DFT results

[r2SCAN+rVV10] Mn3P2S7 in P3m1: magnetization allowing for noncollinear spins = 0.00 T, resultant moment per magnetic site with spin orientations relaxed = 0.00 μB
[r2SCAN] Mn3BaS4 in P3121: magnetization allowing for noncollinear spins = 0.05 T, energy gain of the most stable spin configuration, collinear or otherwise, over ferromagnetic alignment = 165 meV per magnetic atom
[r2SCAN+U] AlMn3O6 in Ia-3: magnetization allowing for noncollinear spins = 0.00 T, resultant moment per magnetic site with spin orientations relaxed = 0.00 μB